Simulation summary

Task: estimate the PBE result for Pb3Sn2S2Se3 (R3m) (+3% biaxial strain in the (001) plane) (remark: doubtful: the gap is so narrow that the bands may be crossed or inverted).
Answer: calculated min. direct gap 0.278 eV

Q: What does PBEsol give for Pb3HgS4 (R-3m)?
A: The calculated min. direct gap is 0.479 eV.

Q: What does HSE06@PBE give for Na4TeO5 (P-1) (at 12 GPa)?
A: The calculated min. direct gap is 4.408 eV.

Task: estimate the HSE06@PBE result for MgZnSe2 (P63mc).
Answer: calculated min. direct gap 2.792 eV